{"compound": "C18H12N2NiO4", "space_group": "No. 12", "method": "r2SCAN+rVV10", "VB1–VB2 splitting in the spin channel of the VBM [eV]": 0.00}
{"compound": "CoF2", "space_group": "No. 62", "method": "r2SCAN+U", "VB1–VB2 splitting in the spin channel of the VBM [eV]": 0.00}
{"compound": "RbAcCuO3", "space_group": "No. 12", "method": "DFT (r2SCAN)", "VB1–VB2 splitting in the spin channel of the VBM [eV]": 0.00}
{"compound": "Fr2RhO3", "space_group": "No. 63", "method": "r2SCAN+rVV10", "VB1–VB2 splitting in the spin channel of the VBM [eV]": 0.28}
{"compound": "Rb2AgBr2Cl2", "space_group": "Pmm2", "method": "r2SCAN+rVV10", "VB1–VB2 splitting in the spin channel of the VBM [eV]": 0.80}
{"compound": "Mn3Al4Cr2O12", "space_group": "C2/m", "method": "r2SCAN+U", "VB1–VB2 splitting in the spin channel of the VBM [eV]": 0.00}
{"compound": "MgFeO(PO4)", "space_group": "No. 9", "method": "r2SCAN+U", "VB1–VB2 splitting in the spin channel of the VBM [eV]": 0.00}
{"compound": "Cs3UF6", "space_group": "No. 12", "method": "r2SCAN+U", "VB1–VB2 splitting in the spin channel of the VBM [eV]": 0.00}